Calculated properties

Q: What does a mean-field microkinetic model on RPBE//rev-vdW-DF2 (worse than guessing on published processes) give for thermal ALD cycle [RhCl(CO)2]2/purge/N2H4/purge for Rh growth on Rh(100) (doses: 10 Pa for 2 s then 100 Pa for 10 s, with 5 s purges) (remark: this model missed its lab check; depends on steps whose barriers are unknown; the model has no sink for the precursor's carbon, so any that stays limits growth; unlimited, CVD-like growth from an endless supply of gas)?
A: The net areal density of Rh atoms added per cycle at 200 °C is 6.1 atoms/nm², the net areal density of Rh atoms added per cycle at 300 °C is 330 atoms/nm² and the net areal density of Rh atoms added per cycle at 400 °C is 6300 atoms/nm².